DFT results

According to HSE06, a copper-for-yttrium substitution (Cu_Y) in cubic yttrium(III) oxide [No. 206] (charge +2, spin 1, on the Y site with 6 O at a mean 2.28 Å, about C1 symmetry, nucleus: O with 4 Y at 2.18 to 2.39 Å, 2.76 Å from the atom with the most spin) (remark: a lower, rearranged state exists) has an isotropic hyperfine parameter a for ¹⁷O of -8.44 MHz, an anisotropic ¹⁷O hyperfine coupling constant b (A∥ = a + 2b) of -7.18 MHz, an eQV_zz/h at the ¹⁷O nucleus of -1.31 MHz, a ηQ of 0.76, a ∫(ρ↑ − ρ↓) dV over the atom's Voronoi cell of 0.094 electrons and a s-projected spin magnetization within the atom's PAW sphere of 0.003 electrons.
According to r²SCAN, an additional lanthanum atom in the amorphous Cu₅₀Zr₅₀ matrix (optimized from starting points in the largest free-volume pockets, avg. over sites) (remark: a learned potential made the glass) has a Bader charge of La at the transition state of the easiest hop of 0.54 e, a V_Bader(La) at the lowest-barrier saddle point of 23.1 Å^3, a local magnetic moment of La at the transition state of the lowest-barrier jump of 0 μ_B and a d_min(La–X), X = any atom, at the lowest-energy-barrier saddle point of 2.79 Å.
At the HSE06-D3(BJ)//r2SCAN+rVV10 level, the etch step (*O)3SiCl + HCl(g) → (*O)2SiCl2 + *OH (HCl breaking the Si-O back bond) on α-cristobalite SiO2(101) with 4.9 Cl per nm² (1.63 nm² cell) (remark: r2SCAN+rVV10 missed its lab check on barriers) shows a forward barrier from the adsorbed state of 1.65 eV, a TS energy relative to isolated reactants of 1.46 eV, an Ea (reverse) of 0.64 eV and an overall energy barrier (largest rise from any state to a later one) of 1.65 eV.
According to HSE06, a normal Si–Si bond plus 2 extra F atoms near the interface of SiO₂ with Si₀.₅Ge₀.₅(001) pseudomorphically strained to Si (1.6 Å from interface 1 on the Si₀.₅Ge₀.₅ side) (remark: one site in one model; its depth differs with its charge) has a total spin magnetic moment (q = 0) of 0.00 μ_B.